Calculated properties

| Crystal | System | Functional | Remark | Mo–Cl distance in the transition state, breaking bond [Å] | Rigid-slab imaginary frequency at the first-order saddle point, given as a positive number [cm⁻¹] | q_Bader(ads) at the TS [e] | ZPVE correction to the forward barrier height [eV] |
|---|---|---|---|---|---|---|---|
| the reaction MoCl5* → MoCl4* + Cl* on Si-terminated Mo3Si(110) precovered with 8.9 Si per nm² | 1.35 nm² cell | rev-vdW-DF2 | further bonds break past the saddle | 3.33 | 59 | -1.98 | -0.01 |
| MoCl₅* dissociation to MoCl₄* and Cl* on Mo/Si-terminated t-MoSi₂(110) | - | rev-vdW-DF2 | - | 3.73 | 50 | -1.37 | -0.01 |